DFT results

With r²SCAN, we obtain for MnZnGe [#38] a total magnetic moment per atom of 0.00 Bohr magnetons per atom.

With r²SCAN, we obtain for D0a TaNi3 a total magnetic moment per atom of 0.00 Bohr magnetons per atom.